With RPBE on rescaled r2SCAN geometries, we obtain for Br trapped at a vacancy of Ti in titanium trialuminide [No. 139] (Br coordination: 3 Ti + 9 Al, one Al atom shifted from Al site to Ti site) (remark: not checked against measurements) a binding energy E_b between the vacancy and the Br interstitial (zero-point vibrations omitted, positive if binding is favourable) of 3.32 eV and an energy released when the vacancy captures an interstitial Br atom (positive if exothermic, with r²SCAN zero-point correction) of 3.32 eV.